Computed values

Calculations on a (011)-oriented surface of TiSn2 [Fddd] with r2SCAN yield a surface energy γ of 0.83 J/m^2.